2H-Si$_{0.5}$Ge$_{0.5}$, [0001] axis strained uniaxially by -3.6%; GFN1-xTB (tight binding); min. optical phonon freq. at Γ (imag. as negative) 55.45 cm^-1
ordered InSe$_{0.5}$S$_{0.5}$, sheet; RPBE; min. optical phonon freq. at Γ (imag. as negative) 37.78 cm^-1